gaseous Ru(OH)Cl3
functional: PW6B95-D3(BJ)//ωB97X-D3(BJ)
singlet–triplet gap (E_T − E_S): 27.4 kJ/mol

gaseous Ni(SiClF2)(tmeda)Cl, tmeda: tetramethylethylenediamine
functional: ωB97M-V//ωB97X-D3(BJ)
singlet–triplet gap (E_T − E_S): 3.9 kJ/mol

gaseous RhO(CH2CHCH2)(CO)2
functional: ωB97M-V//ωB97X-D3(BJ)
remark: a species has a lower, rearranged form
singlet–triplet gap (E_T − E_S): 33.5 kJ/mol

gaseous Ir(C2H5)Cl3I
functional: r2SCAN-D4//ωB97X-D3(BJ)
remark: strong spin-orbit coupling is left out
singlet–triplet gap (E_T − E_S): 10.0 kJ/mol